Calculated properties

As measured, SnO2 (P42/mnm) has a band gap of 3.5 eV (rutile).
Task: estimate the MS2 result for rutile SnO2 (space group P42/mnm).
Answer: calculated band gap 1.4 eV